- MgSc$_2$Te$_4$ (space group R$\bar{3}$m): r2SCAN+D3(BJ) volume 28.8 Å³ per atom
- CdZn$_4$S$_3$Se$_2$ (space group R3m): r²SCAN lowest optical phonon at the zone centre (negative if imaginary) 36.09 cm⁻¹, mean electronic relative permittivity 5.823, long-wavelength refractive index (mean over directions) 2.413
- Hf$_3$TiC$_2$N$_2$ (space group P$\bar{6}$m2): r²SCAN volume 11.6 Å³ per atom
- Cs$_2$CdS$_2$ (space group Ibam), -1.6% (010) biaxial strain: r²SCAN static permittivity 8.4
- InGa$_2$PBi$_2$ (space group P3m1): DFT-LDA density of states within about 0.2 eV of the Fermi level 0.128 states/eV per atom
- NbSi (space group Cmcm): HSE (remark: doubtful: it includes the strain energy of another functional's geometry) energy of formation -0.66 eV per atom
- Sn$_2$PbSi (space group R3m), same cell size and shape as Sn$_2$GeSi: r2SCAN+rVV10 density of states within about 0.2 eV of the Fermi level 0.176 states/eV per atom
- KYS$_2$ (space group P6$_3$/mmc): r²SCAN density 3.079 g/cm³, mean distance to the nearest neighbour 2.872 Å, lattice constant a 4.033 Å, lattice constant c 14.71 Å, mean distance from the K site to its 6 nearest neighbours 3.197 Å
- As$_4$Se$_3$SCl$_4$ (space group Cm): SevenNet-0+D3(BJ) (machine-learned potential) highest zone-centre vibration of the computed cell 289.0 cm⁻¹, energy of mixing from AsSCl and AsSeCl in the P21/m structure 1.683 meV/atom
- Mg$_2$Zn$_4$S$_3$Se$_3$ (space group P2/m): SevenNet-0 (machine-learned potential) lowest optical phonon at the zone centre (negative if imaginary) -90.60 cm⁻¹
- SrHN (space group I4mm): HSE volume 14.3 Å³ per atom
- Ga3N2P (space group I-4m2): PET-OMAD-S (machine-learned potential) lowest optical phonon at the zone centre (negative if imaginary) 117.5 cm⁻¹